DFT results

formula, space group, system, functional, remark, result
ordered In0.5Ga0.5As0.25Sb0.25P0.5, Pm, at 1 gigapascals, PBEsol, without LO-TO splitting, highest-frequency Γ mode without LO–TO splitting 361 cm-1
NbRh5, Cmmm, -, LDA (VWN), -, DOS within ~0.2 eV of E_F 0.834 states/eV per atom
CsLuSSe, R3m, -, r2SCAN, doubtful, direction-averaged hole mass m_h (harmonic mean) 0.573 m₀
Ni5Au, P4/mmm, -, PBEsol, -, E_form 0.09 eV atom⁻¹
HfCrAg, P4/nmm, on the lattice of HfNbAg, optB88-vdW, -, DOS within ~0.2 eV of E_F 0.901 states/eV per atom
Cu2CdSnSTe3, Cm, at 1 gigapascals, r2SCAN, without LO-TO splitting, highest-frequency Γ mode without LO–TO splitting 296 cm-1
IrAl5, Pmmm, under biaxial strain of +1.6% in the (010) plane, HSE06, -, calculated band-gap energy 0.00 eV
Ba2SrCu3O6, C2/m, -, r2SCAN, -, E_form -1.83 eV atom⁻¹
rock salt gallium(II) telluride, -, under biaxial strain of +0.75% in the (001) plane, PBEsol, -, DOS within ~0.2 eV of E_F 0.394 states/eV per atom; average Fermi velocity 11.53 10⁵ m/s; energy relative to the unstrained structure 0.716 meV/atom; mean in-plane stress σ_∥ (positive = tensile) 0.791 GPa
LaNiCuZn, R3m, lattice parameters set to YNiCuZn values, BEEF-vdW, -, DOS within ~0.2 eV of E_F 0.599 states/eV per atom; average Fermi velocity 4.386 10⁵ m/s
BaAu3Si, I4mm, -, SevenNet-l3i5 (machine-learned potential), -, bulk modulus B_0 64 GPa
LiNbO3-type ZnGeO3, R3c, +1.8% shear strain between [1-100] and [11-20], r2SCAN+D3(BJ), -, calculated minimum direct band gap 2.432 eV